DFT results

| Formula | System | Theory | Remark | Result |
|---|---|---|---|---|
| non-crystalline SiOₓ of composition x = 1.75 (Si40O70 cell) | one triplet O2 molecule, at one cell's bottleneck, in a ring of 7 Si and 7 O atoms, centred 1.99 Å from the nearest atom of the undisturbed glass, closest contact O to O 2.49 Å | PBE0-D3(BJ) on r2SCAN+rVV10 geometries | not checked against measurements; the glass is a bond-switching model; the search can miss sites where the gas takes an electron or reacts | permeation activation energy EP (maximum along the most favorable pathway through the glass, measured from the free gas) 0.91 eV; diffusion activation energy ED (maximum along the most favourable pathway through the glass, measured from the most stable site) 1.15 eV |
| a-Ta2O5 | one triplet O2 molecule | r2SCAN on r2SCAN+rVV10 geometries | not checked against measurements; a learned potential made the glass; the search can miss sites where the gas takes an electron or reacts; in some cells the barrier is only a lower bound for its path, or one of the path's saddles is unconfirmed, so the barrier may be too low, or a lower path may be missing, or the gas only turns or shifts at the saddle, or the top is approximate, as no saddle converged | activation energy for permeation, from the gas phase to the top of the easiest path through the glass (median of 5 cells) 2.36 eV; median Ea for diffusion (highest transition state on the easiest route through the glass vs. the most stable site, n = 5 cells) 2.06 eV |
| amorphous SiO2 of ordinary density, built by bond switching | one Xe atom, at one cell's bottleneck, in a ring of 7 Si and 7 O atoms, centred 2.25 Å from the nearest atom of the undisturbed glass, closest contact Xe to O 2.77 Å | rev-vdW-DF2 on r2SCAN+rVV10 geometries | not checked against measurements; the glass is a bond-switching model | permeation activation energy EP (maximum along the most favorable pathway through the glass, measured from the free gas) 2.52 eV; diffusion activation energy ED (maximum along the most favourable pathway through the glass, measured from the most stable site) 2.39 eV |
| a-GeO2 | one H2O molecule, at one cell's bottleneck, centred 2.43 Å from the nearest atom of the undisturbed glass, closest contact H to O 1.84 Å | rev-vdW-DF2 on r2SCAN+rVV10 geometries | not checked against measurements; a learned potential made the glass; the gas only turns or shifts at the saddle; a lower path may be missing | permeation activation energy EP (maximum along the most favorable pathway through the glass, measured from the free gas) 0.18 eV; diffusion activation energy ED (maximum along the most favourable pathway through the glass, measured from the most stable site) 0.78 eV |